HSE06 ΔSCF on r2SCAN+rVV10 geometries predicts that a surface O atom (bonded to Si, and to Si of the adsorbate; level with the adsorbate-free surface's top heavy atom) beside the adsorbed product of the step O-SiMe2(NMe2)* + H → O-SiMe2(NMeCH2)* + H2 (earlier: SiMe2(NMe2)2 binds at O-H and loses NMe2 as HNMe2) on (101) surface of α-cristobalite SiO<sub>2</sub> with a single-silanol density of 4.9 nm⁻² (θ = 0.61 nm⁻²) (remark: its lab check passed, but had no case like this; the product may have lower forms) has a BE(O 1s) relative to E<sub>vac</sub> of the surface prior to adsorption (single-line experimental calibration) of 537.62 eV and a ΔBE(O 1s) vs. the substrate peak of -0.34 eV.